Simulation summary

PNO2F6 (space group Cmmm) by r2SCAN+D3(BJ) (remark: without LO-TO splitting) => highest zone-center phonon frequency 2453 cm⁻¹
Ga$_{5}$AlN$_{2}$Sb$_{4}$ (space group P3m1, trigonal) by r²SCAN (remark: without LO-TO splitting) => highest zone-center phonon frequency 621 cm⁻¹